According to r2SCAN+rVV10, atomic H/Au(111), clean surface (adsorbate surface density 0.86 × 10¹⁸ m⁻²) (remark: the real surface's reconstruction is left out) has a closest bonding distance of adsorbate H to surface Au of 1.87 Å.
At the DFT-PBEsol level, rutile TiO2 with 2 In for Ti and 2 Cl for O in 8 formula units (lowest arrangement found, stress-free, space group Imma) (remark: not checked against measurements) shows a frequency of the lowest optical mode at Γ in the 24-atom cell without LO-TO splitting of 43 cm-1 and an ω_max(Γ) (optical modes, 24-atom cell, no LO-TO splitting) of 756 cm-1.
According to rev-vdW-DF2//r2SCAN+rVV10, EtOH adsorbed on bare monoclinic ZrO2(-111) (coverage 0.75 per nm², intact) has an E_ad (negative values indicate attraction to the surface) of -1.34 eV.
At the ωB97M-V//ωB97X-D3(BJ) level, the gas-phase dissociation nBu⁻ → 1-C4H8 + H⁻ (parent molecule: butyl radical) (remark: not checked against measurements; the ion is at best metastable) shows an energy change on dissociation at 0 K of 0.61 eV.
At the DFT-PBEsol level, anatase TiO2 with 1 Gd for Ti and 1 Ta for Ti in 8 formula units (lowest arrangement found, stress-free, space group P1, the ideal anatase cell's axes a ≤ b, single domain at 0 K and fixed strain) (remark: the same calculation in r2SCAN+rVV10 missed its lab check; the cell is polar, so this may be a frozen ferroelectric's response) shows an average static dielectric constant of 45.5, a static relative permittivity along the a axis of 55.8, an ε_b(0) of 56.1 and a static dielectric constant along c of 24.5.
According to ωB97M-V//r2SCAN+rVV10, the reaction [C4H7O2]* + Ru(tmm)(CO)3 → [C4H7O2]Ru(tmm)(CO)2* + CO (Ru(tmm)(CO)3 = tricarbonyl(trimethylenemethane)ruthenium) at a full inhibitor layer of butanoic acid (bound by nPrCOOH + OH* → C4H7O2* + H2O; 0.7 per nm²) on methylated amorphous SiO₂ as a model for SiOCH, with 2.8 Si–CH₃ nm⁻² and 1.4 OH nm⁻² (lateral cell area: 1.45 nm²) (remark: not checked against measurements; one patch of a glass that a learned potential made; the slab may have a lower form) has a reaction energy from the separated reactants to the adsorbed products of 0.68 eV and an E(separated products) − E(separated reactants) of 0.87 eV.
At the DFT-r2SCAN level, an O atom (bonded to 1 In, 1 Ga and 2 Zn at 1.82 to 2.53 Å) in amorphous In-Ga-Zn oxide (In:Ga:Zn = 1:1:4) (defect-free, quenched sample 4) (remark: such values missed their lab check; a learned potential made the glass) shows a ¹⁷O quadrupolar coupling constant C_Q of -3.56 MHz and an EFG asymmetry parameter η of 0.88.
According to binary-encounter-Bethe (BEB) theory on Hartree-Fock orbitals with an ωB97M-V threshold, gaseous CrCl2 (name: chromium dichloride) (remark: not checked against measurements; Hartree-Fock's electronic state may differ from DFT's) has a maximum total electron-impact ionization cross section of 9.50 Å² and an electron energy at the ionization cross section maximum of 72 eV.